Computed values

According to r²SCAN+rVV10, the Th3Sn2N2(40-1) surface [C2/m] has a work function of 3.78 eV.
According to HSE06 hybrid DFT, garnet-type Li3Nd3Te2O12 (remark: 4f levels left out) has a theoretical least direct gap of 5.25 eV.